Computed values

* gaseous GaMe2(iPr), name: isopropyldimethylgallium: G0W0@ωB97X-D3(BJ)//ωB97X-D3(BJ) (remark: not checked against measurements) binding energy of occupied level 14 (counted from the highest, with levels of like energy grouped) 25.2 eV, binding energy of occupied level 15 (counted from the highest, with levels of like energy grouped) 25.2 eV
* gaseous Al(C5Me5), name: (pentamethylcyclopentadienyl)aluminium: G0W0@ωB97X-D3(BJ)//ωB97X-D3(BJ) (remark: not checked against measurements) binding energy of occupied level 14 (counted from the highest, with levels of like energy grouped) 22.8 eV, binding energy of occupied level 15 (counted from the highest, with levels of like energy grouped) 23.0 eV, binding energy of occupied level 16 (counted from the highest, with levels of like energy grouped) 24.4 eV, binding energy of occupied level 17 (counted from the highest, with levels of like energy grouped) 27.1 eV
* gaseous GaMe2(nBu), name: butyldimethylgallium: G0W0@ωB97X-D3(BJ)//ωB97X-D3(BJ) (remark: not checked against measurements) binding energy of occupied level 14 (counted from the highest, with levels of like energy grouped) 21.8 eV, binding energy of occupied level 15 (counted from the highest, with levels of like energy grouped) 23.0 eV, binding energy of occupied level 16 (counted from the highest, with levels of like energy grouped) 25.1 eV, binding energy of occupied level 17 (counted from the highest, with levels of like energy grouped) 25.3 eV
* gaseous InMe2(nBu), name: butyldimethylindium: G0W0@ωB97X-D3(BJ)//ωB97X-D3(BJ) (remark: not checked against measurements) binding energy of occupied level 14 (counted from the highest, with levels of like energy grouped) 22.8 eV, binding energy of occupied level 15 (counted from the highest, with levels of like energy grouped) 23.6 eV, binding energy of occupied level 16 (counted from the highest, with levels of like energy grouped) 23.6 eV, binding energy of occupied level 17 (counted from the highest, with levels of like energy grouped) 23.7 eV, binding energy of occupied level 18 (counted from the highest, with levels of like energy grouped) 25.1 eV
* gaseous AlMe2(CH2Ph), name: (benzyl)dimethylaluminium: G0W0@ωB97X-D3(BJ)//ωB97X-D3(BJ) (remark: not checked against measurements) binding energy of occupied level 14 (counted from the highest, with levels of like energy grouped) 19.6 eV, binding energy of occupied level 15 (counted from the highest, with levels of like energy grouped) 21.4 eV, binding energy of occupied level 16 (counted from the highest, with levels of like energy grouped) 21.7 eV, binding energy of occupied level 17 (counted from the highest, with levels of like energy grouped) 23.4 eV, binding energy of occupied level 18 (counted from the highest, with levels of like energy grouped) 24.1 eV, binding energy of occupied level 19 (counted from the highest, with levels of like energy grouped) 26.4 eV
* gaseous ZnEt2(NMe3), name: diethyl(trimethylamine)zinc: G0W0@ωB97X-D3(BJ)//ωB97X-D3(BJ) (remark: not checked against measurements) binding energy of occupied level 14 (counted from the highest, with levels of like energy grouped) 14.6 eV, binding energy of occupied level 15 (counted from the highest, with levels of like energy grouped) 14.7 eV, binding energy of occupied level 16 (counted from the highest, with levels of like energy grouped) 15.2 eV, binding energy of occupied level 17 (counted from the highest, with levels of like energy grouped) 15.3 eV, binding energy of occupied level 18 (counted from the highest, with levels of like energy grouped) 16.6 eV, binding energy of occupied level 19 (counted from the highest, with levels of like energy grouped) 17.0 eV